At the PBE0 level, Se substituting for O (Se_{O}) in cubic KTaO₃ (1 in 24) shows a theoretical largest spacing between adjacent energy levels near the Fermi level of 3.423 eV and a theoretical E_gap (HOMO-LUMO) of 3.423 eV. In experiments on undoped KTaO3 (perovskite, Pm-3m), the band gap is 3.5 eV (approximate). At the DFT-r2SCAN level, O substituting for F (O_{F}) (1-fold site) in PdF₄ in Fdd2 (3.12% O) shows a theoretical largest spacing between adjacent energy levels near the Fermi level of 0.543 eV and a theoretical E_gap (HOMO-LUMO) of 0.478 eV. According to DD-r2SCANH, Pb substituting for Na (Pb_{Na}) in ordered Cs₀.₅Rb₀.₅NaSe in P4mm (1 in 8) (remark: doubtful) has a theoretical largest spacing between adjacent energy levels near the Fermi level of 1.877 eV. According to DFT-HSE06, S substituting for O (S_{O}) (site 3 of 3) in LiMgInO₃ in Imm2 (1 in 15) has a theoretical largest spacing between adjacent energy levels near the Fermi level of 3.643 eV and a theoretical E_gap (HOMO-LUMO) of 3.643 eV. According to DFT-r2SCAN, Na substituting for Pb (Na_{Pb}) (site 1 of 3) in Pb₆Se₅Te in P3̄m1 (1 in 18) has a theoretical largest spacing between adjacent energy levels near the Fermi level of 0.919 eV and a theoretical E_gap (HOMO-LUMO) of 0.000 eV. According to rSCAN, SrScCuTe3 in P21/m has a theoretical largest spacing between adjacent energy levels near the Fermi level of 0.392 eV and a theoretical E_gap (HOMO-LUMO) of 0.392 eV. At the SCAN0 level, Sb substituting for Bi (Sb_{Bi}) (next to 6 Te) in Bi₃Te₂S in P3̄m1 (1 in 18) (remark: doubtful) shows a theoretical largest spacing between adjacent energy levels near the Fermi level of 0.470 eV and a theoretical E_gap (HOMO-LUMO) of 0.470 eV. At the DFT-r2SCAN level, C substituting for Se (C_{Se}) (site 2 of 3) in Cu₂CdSiSe₄ in Pmn2₁ (1 in 16) (remark: doubtful) shows a theoretical largest spacing between adjacent energy levels near the Fermi level of 0.909 eV. According to HISS, Sc₅GaN₆ in Pmmm has a theoretical largest spacing between adjacent energy levels near the Fermi level of 1.949 eV and a theoretical E_gap (HOMO-LUMO) of 1.949 eV. According to DFT-HSE06, Cd substituting for Ga (Cd_{Ga}) (site 2 of 2) in Rb₂LiGaF₆ in R3̄m (1 in 4) has a theoretical largest spacing between adjacent energy levels near the Fermi level of 6.879 eV, a theoretical E_gap (HOMO-LUMO) of 0.000 eV, a total spin magnetic moment of the cell of 1 Bohr magnetons and a maximum local spin moment of 0.149 Bohr magnetons. According to DD-PBE0, Si substituting for C (Si_{C}) in SrCO₃ in Imm2 (1 in 8) has a theoretical largest spacing between adjacent energy levels near the Fermi level of 7.455 eV and a theoretical E_gap (HOMO-LUMO) of 7.455 eV. According to DFT-PBEsol, Zn substituting for Si (Zn_{Si}) in beta-cristobalite SiO₂ in I4̄2d (1 in 8) has a theoretical largest spacing between adjacent energy levels near the Fermi level of 5.056 eV and a theoretical E_gap (HOMO-LUMO) of 0.184 eV. As measured, undoped SiO2 (phase not stated) has a band gap of 9.0 eV (indirect).